{"compound": "orthorhombic LaInO3", "space_group": "Pnma", "system": "P substituting for O (4-fold site), 1 in 24", "method": "r2SCAN+D3(BJ)-ATM", "total magnetization of the cell [μB]": 1, "maximum site-projected spin moment [μB]": 0.464}
{"compound": "Co7Hf4Ge6", "space_group": "Im-3m, no. 229", "system": "Nb dopant on a Co site (6-fold site), 1 out of 14", "method": "DFT (LDA)", "D(E) averaged from about 0.4 eV below to about 0.4 eV above E_F [states/eV per atom]": 0.530}
{"compound": "monoclinic As2Te3", "system": "vanadium dopant on a Te site (site 3 of 3), 1 out of 18", "method": "SCAN+rVV10", "remark": "doubtful: the moment doesn't fit the electron count, so bands are partly filled on this k-mesh", "total magnetization of the cell [μB]": 1.454, "maximum site-projected spin moment [μB]": 2.329}
{"compound": "Al3MnSc3Si2", "space_group": "P31m, no. 157", "system": "Sn dopant on a Si site, 1 out of 6", "method": "DFT (r2SCAN)", "remark": "not the ground state", "length of lattice vector a [Å]": 6.665, "unit cell dimension c [Å]": 4.058, "⟨d_NN⟩ (dopant site, 9-fold coordination) [Å]": 2.847, "per-atom volume change ΔV/V_0 [%]": 2.335}
{"compound": "YCu4Al2", "space_group": "I4/mmm", "system": "(101) surface, 4.0 Å film", "method": "HISS", "theoretical bandgap [eV]": 0.00}
{"compound": "ZnCu3Ca2Ge4", "space_group": "P-4m2, no. 115", "system": "neutral Cu antisite on the Ge site (site 2 of 3), vs. pure elements, 30 atoms/cell", "method": "BEEF-vdW", "remark": "doubtful: it includes the strain energy of another functional's geometry", "defect formation enthalpy ΔH_f [eV]": 0.12}
{"compound": "Zr5Hf4Mg", "space_group": "P4/mmm, no. 123", "method": "MACE-MPA-0 (machine-learned potential)", "remark": "without LO-TO splitting", "highest phonon wavenumber at q = 0 (without LO–TO splitting) [cm⁻¹]": 224}
{"compound": "ordered BeHg0.5Zn0.5Te1.25Se0.75", "space_group": "Cm, no. 8", "method": "MACE-MPA-0+D3(BJ) (machine-learned potential)", "average volume per atom [Å^3/atom]": 24.4}
{"compound": "NpThO2Se2", "space_group": "Imma, no. 74", "method": "DFT-PBEsol", "E_form [eV per atom]": -2.52}
{"compound": "SnHf2S4Se2", "space_group": "P3m1, no. 156", "system": "Bi dopant on a S site (site 4 of 4), 1 out of 16", "method": "HSE06+D3(BJ)", "theoretical largest gap near E_F [eV]": 0.204, "theoretical electronic gap between occupied and empty levels [eV]": 0.000}
{"compound": "ordered Ba0.25Sr0.75O2", "space_group": "Fmmm, no. 69", "method": "DFT (LDA)", "theoretical bandgap [eV]": 1.91}
{"compound": "TaMnRuGa", "space_group": "F-43m", "system": "neutral Ga-on-Ru antisite, 32-atom cell", "method": "DFT-PBEsol", "D(E) averaged from about 0.4 eV below to about 0.4 eV above E_F [states/eV per atom]": 0.837, "spin polarization near the Fermi level [%]": -38.17, "total magnetization of the cell [μB]": 4.306, "maximum site-projected spin moment [μB]": 0.693}